Computed values

Within DFT-PBEsol, Z-phase TaCrN is found to have a bulk modulus of 325 GPa.
Within HISS, a sheet of HfPt3S8 (C2/m) (1 layer) is found to have a mean electron effective mass of 0.33 m_e.
Within WC, hcp Al (P63/mmc) is found to have a density of states within about 0.4 eV of the Fermi level of 0.397 states/eV per atom.
Within DFT (r2SCAN), W at the Sc position (site 2 of 2) in Sc6As5Te (C2/m, No. 12) (substitution level 1/18) is found to have a substitution energy of 5.0 eV.
Mg6La3Zn3AsP8 (P321, No. 150) (far configuration) was studied in hybrid DFT (HSE06), where its calculated widest gap near the Fermi level equals 1.132 eV and its calculated gap between filled and empty levels equals 1.132 eV.
Cu2SiSSe2 (Cmc21, No. 36) was studied in hybrid DFT (HSE06), where its calculated band gap equals 2.0 eV.
B4CO4 (I-4, No. 82) was studied in DFT (LDA), where its calculated smallest direct gap equals 5.584 eV.
Zr6CuTe2 (P-62m, No. 189) was studied in PET-OMat-S (machine-learned potential), where its shear modulus (Hill average) equals 48.90 GPa, its Young's modulus (Hill average) equals 127.4 GPa, its elastic constant C11 equals 173.0 GPa, its elastic constant C12 equals 77.65 GPa, its elastic constant C13 equals 79.89 GPa and its elastic constant C33 equals 148.6 GPa.
Within DFT-PBEsol, Zr3SnO8 (Immm, No. 71) is found to have a volume of 13 Å³/atom.
Cu substituting for Co in Co2ZnGe (P4/mmm) (1 in 16) was studied in DFT (r2SCAN) (remark: doubtful: the cells may be in different spin or electronic states, so their differences needn't come from the stated change), where its density of states within about 0.4 eV of the Fermi level equals 0.466 states/eV per atom.
Within DFT-PBEsol, the RbFeO6I(11-20) surface (P312, No. 149) (7.5 Å thin film) is found to have an electron affinity of 6.1 eV.
Within DFT-PBEsol, Mn6Ga5 (P63/mmc, No. 194) is found to have a density of states within about 0.4 eV of the Fermi level of 0.743 states/eV per atom, a spin polarisation near the Fermi level of 20.69 % and a largest spin moment on one atom of 2.342 μB.